{"compound": "aqueous conversion of [Cu(NH2OH)2(H2O)4]²⁺ (octahedral, doublet, ligand bound by 1 O on N and 1 amine N, protonated at O on N and amine N) to [Cu(NH2OH)2(H2O)3]²⁺ (square pyramidal, doublet, ligand bound by 2 amine N, protonated at O on N ×2)", "system": "balanced by liquid water; ligand, in any protonation state: hydroxylamine", "method": "r2SCAN-D4/SMD//B3LYP-D4 with no outer waters", "remark": "not checked against measurements", "standard Gibbs energy change at 25 °C [kJ/mol]": 13.1}
{"compound": "aqueous conversion of [Al(C6H4O2)(H2O)4]⁺ (octahedral, singlet, ligand bound by 2 phenolic O) to [Al(C6H5O2)(OH)(H2O)4]⁺ (octahedral, singlet, ligand bound by 1 phenolic O, protonated at phenolic O)", "system": "balanced by liquid water; ligand, in any protonation state: catecholate", "method": "ωB97M-V/SMD//B3LYP-D4 with no outer waters", "remark": "not checked against measurements", "standard Gibbs energy change at 25 °C [kJ/mol]": 32.5}
{"compound": "formation of trigonal-bipyramidal [Sc(OH)2(H2O)3]⁺(aq) from octahedral [Sc(OH)2(H2O)4]⁺(aq) (both singlets)", "system": "balancing H2O in the liquid state", "method": "ωB97M-V/SMD//B3LYP-D4 with no outer waters", "remark": "not checked against measurements; a structure keeps a stray imaginary mode", "standard Gibbs energy change at 25 °C [kJ/mol]": 13.4}
{"compound": "aqueous conversion of [MoO2(C6H6O7)(OH)]⁻ (distorted octahedral, singlet, ligand bound by 1 alcohol O and 2 carboxyl O, protonated at carboxyl O ×2) to [MoO2(C6H6O7)(OH)(H2O)]⁻ (octahedral, singlet, ligand bound by 1 alcohol O and 1 carboxyl O, protonated at carboxyl O ×2)", "system": "balanced by liquid water; ligand, in any protonation state: citrate", "method": "r2SCAN-D4/SMD//B3LYP-D4 with no outer waters", "remark": "not checked against measurements", "standard Gibbs energy change at 25 °C [kJ/mol]": 8.7}
{"compound": "the aqueous conversion of [CrF(H2O)5]⁺ (octahedral, quintet) to [CrF(H2O)4]⁺ (square pyramidal, quintet)", "system": "balanced by liquid water", "method": "ωB97M-V/SMD//B3LYP-D4 with 12 explicit outer waters and a learned potential's vibrations", "remark": "not checked against measurements; unsure by about 10 kJ/mol", "standard Gibbs energy change at 25 °C [kJ/mol]": 8.0}
{"compound": "aqueous conversion of [MgF(OH)(H2O)4] (distorted octahedral, singlet) to [MgF(OH)(H2O)2] (tetrahedral, singlet)", "system": "balancing H2O in the liquid state", "method": "ωB97M-V/SMD//B3LYP-D4 with no outer waters", "remark": "not checked against measurements", "standard Gibbs energy change at 25 °C [kJ/mol]": -3.6}
{"compound": "aqueous conversion of [HfF2(OH)2(H2O)2] (octahedral, singlet) to [HfF2(OH)2(H2O)4] (dodecahedral, singlet)", "system": "balancing H2O in the liquid state", "method": "ωB97M-V/SMD//B3LYP-D4 with 12 explicit outer waters and a learned potential's vibrations", "remark": "not checked against measurements; unsure by about 10 kJ/mol", "standard Gibbs energy change at 25 °C [kJ/mol]": 26.0}
{"compound": "aqueous conversion of [SnF(H2O)3]⁺ (distorted seesaw, singlet) to [SnF(H2O)2]⁺ (trigonal pyramidal, singlet)", "system": "balancing H2O in the liquid state", "method": "r2SCAN-D4/SMD//B3LYP-D4 with no outer waters", "remark": "not checked against measurements", "standard Gibbs energy change at 25 °C [kJ/mol]": 6.3}
{"compound": "aqueous conversion of [Ag(C3H4N2)(H2O)3]⁺ (roughly tetrahedral, singlet, ligand bound by 1 ring N, protonated at ring N) to [Ag(C3H4N2)(H2O)]⁺ (linear, singlet, ligand bound by 1 ring N, protonated at ring N)", "system": "balanced by liquid water; ligand, in any protonation state: pyrazole", "method": "PBE0-D3(BJ)/SMD//B3LYP-D4 with no outer waters", "remark": "not checked against measurements", "standard Gibbs energy change at 25 °C [kJ/mol]": -18.4}
{"compound": "aqueous conversion of [Sr(H3SiO4)(H2O)6]⁺ (dodecahedral, singlet, ligand bound by 1 O and 1 OH, protonated at O ×2 and coordinated O) to [Sr(H3SiO4)(H2O)7]⁺ (dodecahedral, singlet, ligand bound by 1 O, protonated at O ×3)", "system": "balanced by liquid water; ligand, in any protonation state: silicate", "method": "ωB97M-V/SMD//B3LYP-D4 with 12 explicit outer waters and a learned potential's vibrations", "remark": "not checked against measurements; unsure by about 10 kJ/mol", "standard Gibbs energy change at 25 °C [kJ/mol]": 10.0}
{"compound": "aqueous conversion of [CeF3(H2O)5]⁺ (dodecahedral, singlet) to [CeF3(H2O)6]⁺ (tricapped trigonal prismatic, singlet)", "system": "balancing H2O in the liquid state", "method": "PBE0-D3(BJ)/SMD//B3LYP-D4 with no outer waters", "remark": "not checked against measurements", "standard Gibbs energy change at 25 °C [kJ/mol]": 22.6}
{"compound": "the aqueous conversion of [Cd(C3H2O4)(H2O)6] (capped trigonal prismatic, singlet, ligand bound by 1 carboxyl O) to [Cd(C3H2O4)(H2O)5] (octahedral, singlet, ligand bound by 1 carboxyl O)", "system": "balanced by liquid water; ligand, in any protonation state: malonate", "method": "ωB97M-V/SMD//B3LYP-D4 with 12 explicit outer waters and a learned potential's vibrations", "remark": "not checked against measurements; unsure by about 10 kJ/mol", "standard Gibbs energy change at 25 °C [kJ/mol]": 3.0}
{"compound": "the aqueous conversion of [Al(HCO3)(OH)(H2O)4]⁺ (octahedral, singlet, ligand bound by 1 O, protonated at O) to [Al(HCO3)(OH)(H2O)3]⁺ (trigonal bipyramidal, singlet, ligand bound by 1 O, protonated at O)", "system": "balanced by liquid water; ligand, in any protonation state: carbonate", "method": "PBE0-D3(BJ)/SMD//B3LYP-D4 with no outer waters", "remark": "not checked against measurements", "standard Gibbs energy change at 25 °C [kJ/mol]": 13.4}
{"compound": "the aqueous conversion of [Pb(C6H4N3)(H2O)5]⁺ (roughly pentagonal pyramidal, singlet, ligand bound by 1 ring N) to [Pb(C6H4N3)(H2O)3]⁺ (seesaw, singlet, ligand bound by 1 ring N)", "system": "balanced by liquid water; ligand, in any protonation state: benzotriazole", "method": "r2SCAN-D4/SMD//B3LYP-D4 with no outer waters", "remark": "not checked against measurements", "standard Gibbs energy change at 25 °C [kJ/mol]": -10.6}
{"compound": "the aqueous conversion of [Sr(C6H4O2)(H2O)6] (distorted dodecahedral, singlet, ligand bound by 2 phenolic O) to [Sr(C6H4O2)(H2O)7] (capped square antiprismatic, singlet, ligand bound by 2 phenolic O)", "system": "balanced by liquid water; ligand, in any protonation state: catecholate", "method": "r2SCAN-D4/SMD//B3LYP-D4 with no outer waters", "remark": "not checked against measurements", "standard Gibbs energy change at 25 °C [kJ/mol]": 0.9}
{"compound": "conversion of singlet distorted octahedral [Zr(OH)4(H2O)2] to singlet trigonal bipyramidal [Zr(OH)4(H2O)] in aqueous solution", "system": "balancing H2O in the liquid state", "method": "PBE0-D3(BJ)/SMD//B3LYP-D4 with no outer waters", "remark": "not checked against measurements", "standard Gibbs energy change at 25 °C [kJ/mol]": 0.7}
{"compound": "the aqueous conversion of [Cu(C6H4O2)(H2O)2] (distorted tetrahedral, doublet, ligand bound by 2 phenolic O) to [Cu(C6H5O2)(OH)(H2O)] (square planar, doublet, ligand bound by 1 phenolic O and 1 phenolic OH, protonated at coordinated phenolic O)", "system": "balanced by liquid water; ligand, in any protonation state: catecholate", "method": "ωB97M-V/SMD//B3LYP-D4 with no outer waters", "remark": "not checked against measurements; a ligand is largely a radical, so the oxidation state is only formal", "standard Gibbs energy change at 25 °C [kJ/mol]": 8.3}
{"compound": "the aqueous conversion of [TiO(C2H3O2)(H2O)4]⁺ (distorted pentagonal bipyramidal, singlet, ligand bound by 2 carboxyl O) to [Ti(C2H3O2)(OH)2(H2O)2]⁺ (octahedral, singlet, ligand bound by 2 carboxyl O)", "system": "balanced by liquid water; ligand, in any protonation state: acetate", "method": "r2SCAN-D4/SMD//B3LYP-D4 with no outer waters", "remark": "not checked against measurements", "standard Gibbs energy change at 25 °C [kJ/mol]": -4.4}
{"compound": "aqueous conversion of [Ca(H2PO4)(H2O)7]⁺ (dodecahedral, singlet, ligand bound by 1 phosphoryl O, protonated at phosphoryl O ×2) to [Ca(H2PO4)(H2O)5]⁺ (octahedral, singlet, ligand bound by 1 phosphoryl O, protonated at phosphoryl O ×2)", "system": "balanced by liquid water; ligand, in any protonation state: phosphate", "method": "LC-ωPBE-D3(BJ)/SMD//B3LYP-D4 with no outer waters", "remark": "not checked against measurements", "standard Gibbs energy change at 25 °C [kJ/mol]": -8.9}
{"compound": "aqueous conversion of [WO(O2)2(OH)(H2O)]⁻ (distorted pentagonal bipyramidal, singlet, ligand bound by 4 O) to [WO(O2)2(OH)]⁻ (pentagonal pyramidal, singlet, ligand bound by 4 O)", "system": "balanced by liquid water; ligand, in any protonation state: peroxide", "method": "PBE0-D3(BJ)/SMD//B3LYP-D4 with no outer waters", "remark": "not checked against measurements", "standard Gibbs energy change at 25 °C [kJ/mol]": -7.0}
{"compound": "aqueous conversion of [MoO2(C3H5O3)(OH)(H2O)] (distorted octahedral, singlet, ligand bound by 1 alcohol O and 1 carboxyl O, protonated at carboxyl O) to [MoO(C3H4O3)(OH)2(H2O)] (octahedral, singlet, ligand bound by 1 alcohol O and 1 carboxyl O)", "system": "balanced by liquid water; ligand, in any protonation state: L-lactate", "method": "r2SCAN-D4/SMD//B3LYP-D4 with no outer waters", "remark": "not checked against measurements", "standard Gibbs energy change at 25 °C [kJ/mol]": 1.8}
{"compound": "aqueous conversion of [Sr(C4H4O6)(H2O)7] (capped square antiprismatic, singlet, ligand bound by 2 carboxyl O, protonated at alcohol O ×2) to [Sr(C4H4O6)(H2O)5] (dodecahedral, singlet, ligand bound by 2 alcohol OH and 1 carboxyl O, protonated at coordinated alcohol O ×2)", "system": "balanced by liquid water; ligand, in any protonation state: L-tartrate", "method": "r2SCAN-D4/SMD//B3LYP-D4 with no outer waters", "remark": "not checked against measurements", "standard Gibbs energy change at 25 °C [kJ/mol]": -10.3}
{"compound": "aqueous conversion of [SnCl(H2O)5]³⁺ (octahedral, singlet) to [SnCl(H2O)6]³⁺ (pentagonal bipyramidal, singlet)", "system": "balancing H2O in the liquid state", "method": "ωB97M-V/SMD//B3LYP-D4 with no outer waters", "remark": "not checked against measurements", "standard Gibbs energy change at 25 °C [kJ/mol]": 12.2}
{"compound": "aqueous conversion of [V(OH)2(H2O)4]⁺ (octahedral, triplet) to [V(OH)2(H2O)3]⁺ (trigonal bipyramidal, triplet)", "system": "balancing H2O in the liquid state", "method": "LC-ωPBE-D3(BJ)/SMD//B3LYP-D4 with no outer waters", "remark": "not checked against measurements", "standard Gibbs energy change at 25 °C [kJ/mol]": 0.6}